DFT results

Calculations on the Cu2InAlSe4(100) surface (I-42m) (11.3 Å film) with HSE12 yield a calculated band gap of 1.52 eV.
With HSE06, we obtain for a neutral vacant aluminum site (Va(Al)) in TiAlV2C4 (P-1) (32-atom cell, from the pure elements) (remark: doubtful: it includes the strain energy of another functional's geometry) a formation energy of 4.34 eV.